Calculated properties

[DFT (r2SCAN)] Sr₆CuGa [Amm2]: site moments (Ga) = -0.03 μB